Calculated properties

Within WC, TiCoNi₂Si₄ (space group Pm) is found to have an E_f of -0.45 eV per atom.
Hg2Zn4Se3Te3 (space group P3m1) was studied in LDA, where its E_f equals -0.29 eV per atom.
Fe7Sn4 (space group P-6m2) was studied in r2SCAN (remark: doubtful: it includes the strain energy of another functional's geometry), where its E_f equals 0.23 eV per atom.
Within revPBE, Mn3S2Se (space group I-4m2) (spins ferromagnetic) is found to have an E_f of -0.59 eV per atom.
Within AM05, Sn₂GeSiO₈ (space group Cmm2) is found to have an E_f of -1.72 eV per atom.
Within MACE-MPA-0 (machine-learned potential), Zr₂GeSiO₈ (space group Pmmm) is found to have an E_f of -2.69 eV per atom.
NaYSeTe (space group R3m) was studied in PBE, where its E_f equals -1.52 eV per atom.
Cd₂AsPTe₆ (space group P31m) was studied in PBEsol+D3(BJ) (remark: doubtful: it includes the strain energy of another functional's geometry), where its E_f equals 0.04 eV per atom.
Within PBEsol, Li₂TaNbO₆ (space group R3) is found to have an E_f of -2.67 eV per atom.
Within PBE, an ultrathin sheet of chromium diselenide (remark: not the ground state) is found to have an E_f of -0.44 eV per atom.
Within rev-vdW-DF2, Sc2GeSb2Se7 (space group P-3m1) is found to have an E_f of -0.84 eV per atom.
Within PBE, In₄GaAs₂Sb₃ (space group I4̄m2) is found to have an E_f of -0.15 eV per atom.
Within PBE+D3(BJ), Ta2Mo2Se5Te3 (space group P3m1) is found to have an E_f of -0.53 eV per atom.
Within SevenNet-l3i5 (machine-learned potential), YAlBN₃ (space group P3m1) is found to have an E_f of -0.69 eV per atom.
sodium tetraiodoindate (space group P3m1) was studied in LDA+SOC, where its E_f equals -0.90 eV per atom.
Within PBEsol, a sheet of CrBr3 is found to have an E_f of -0.94 eV per atom.